First-principles data

Calculations on intermetallic MgAg2Al2 in C2/m (4.5 GPa) with DFT-r2SCAN yield a lowest optical phonon frequency at Γ (imaginary shown as negative) of 69.35 cm⁻¹.